Within DFT (r2SCAN), LaY5Sb6 (space group C2/m) is found to have a DOS within ~0.4 eV of EF of 0.112 states/eV per atom. A neutral Pt vacancy in Pt4InP (space group P4/mmm) (24-atom cell) was studied in MS0, where its DOS within ~0.4 eV of EF equals 0.340 states/eV per atom. Within rVV10, a Mn dopant on a Li site in Li2OsCl6 (space group R-3) (1 in 8) is found to have a DOS within ~0.4 eV of EF of 0.479 states/eV per atom, a spin polarization ratio near the Fermi energy of -72.18 %, a total spin magnetic moment of the cell of 12 Bohr magnetons and a highest spin magnetic moment among all atomic sites of 4.466 Bohr magnetons. A neutral O interstitial in Ti3CS (space group Cmcm) (30-atom cell) was studied in MGGAC, where its DOS within ~0.4 eV of EF equals 0.417 states/eV per atom. A neutral Ni self-interstitial in La2Ni3Zn5 (space group P-4m2) (30-atom cell) was studied in r2SCAN+rVV10, where its DOS within ~0.4 eV of EF equals 0.601 states/eV per atom. Within SCAN+rVV10, Ti3Au4 (space group I4/mmm) is found to have a DOS within ~0.4 eV of EF of 0.563 states/eV per atom, a spin polarization ratio near the Fermi energy of 9.80 % and a highest spin magnetic moment among all atomic sites of 0.173 Bohr magnetons. MgY4AuZn2 (space group R-3m) was studied in hybrid DFT (HSE06), where its DOS within ~0.4 eV of EF equals 0.562 states/eV per atom. YB4 (space group P4/mbm) was studied in DFT (LDA), where its DOS within ~0.4 eV of EF equals 0.118 states/eV per atom.